O-deficient site (V_O) with 2 F added, close to the a-HfO2/a-InGa3Zn2O8 interface, 0.1 Å into the amorphous HfO2 from interface 2 / DFT-HSE06 (remark: one site in one model; the defect moves or rebonds away from this site; a lower structure may be missing; includes a wider rearrangement of the stack; not checked against measurements) / passivation energy gain relative to 2 free F atoms (positive = bound), for charge +2 both with and without the added atoms 5.03 eV / E_bind(2 F) referenced to free atoms, positive for binding, at EF = EV of a-InGa3Zn2O8 5.03 eV
O-deficient site (V_O) with 2 F added, close to the a-Al2O3/a-InGaZn4O7 interface, 0.2 Å into the amorphous Al2O3 from interface 1 / DFT-HSE06 (remark: one site in one model; a nearby site is lower; a lower state of another sort isn't counted; a lower structure may be missing; not checked against measurements) / passivation energy gain relative to 2 free F atoms (positive = bound), for charge +2 both with and without the added atoms 5.67 eV / E_bind(2 F) referenced to free atoms, positive for binding, at EF = EV of a-InGaZn4O7 5.67 eV / energy required to remove 2 F as free atoms, with EF at the mid-gap of amorphous InGaZn4O7 6.78 eV / total binding energy with respect to 2 isolated F atoms (positive = stable), Fermi level at the a-InGaZn4O7 conduction band edge 9.26 eV
O-deficient site (V_O) with 2 F added, close to the a-Al2O3/a-InGaZnO4 interface, 0.7 Å into the amorphous InGaZnO4 from interface 2 / DFT-r2SCAN (remark: one site in one model; a lower structure may be missing; not checked against measurements) / passivation energy gain relative to 2 free F atoms (positive = bound), for charge +2 both with and without the added atoms 7.75 eV / E_bind(2 F) referenced to free atoms, positive for binding, at EF = EV of a-InGaZnO4 7.75 eV / energy required to remove 2 F as free atoms, with EF at the mid-gap of amorphous InGaZnO4 8.44 eV / total binding energy with respect to 2 isolated F atoms (positive = stable), Fermi level at the a-InGaZnO4 conduction band edge 9.95 eV
V_O + 2F near the interface of a-Al2O3 on bixbyite In2O3(001), 5.2 Å into the amorphous Al2O3 from interface 1 / HISS (remark: one site in one model; not checked against measurements) / passivation energy gain relative to 2 free F atoms (positive = bound), for charge 0 both with and without the added atoms 12.31 eV